Calculated properties

formula, symmetry, case, functional, remark, result, experiment
CoC4, "Fmmm, #69", -, r²SCAN+rVV10, -, theoretical bandgap energy 0.00 eV, -
Ta7P, "Cmcm, #63", spin polarization neglected, r²SCAN+rVV10, -, formation energy per atom -0.34 eV/atom, -
CaMoO3, "P-1, #2", -, r²SCAN+rVV10, -, formation energy per atom -2.57 eV/atom, "CaMoO3 (Pnma): formation enthalpy -296 kcal/mol, or -2.57 eV/atom (298 K)"
TiWN3, "Cm, #8", -, DFT-r2SCAN, -, atomic volume 9.9 A^3/atom, -
Na3TbHfO5, C2/m, -, DFT-r2SCAN, -, density 6.29 g/cc; E_hull (compound itself excluded from the hull) 28 meV/atom, -
YNb3O6, Immm, -, DFT-HSE06, -, theoretical smallest valence-to-conduction band separation at the same k-point 0.72 eV, -
AlB8, "Pm, #6", -, DFT-r2SCAN, the magnetic order is undecided, magnetization M 0.02 Bohr magnetons per atom, -
FeOsO4, "P2/c, #13", -, DFT-r2SCAN, -, theoretical bandgap energy 0.00 eV, -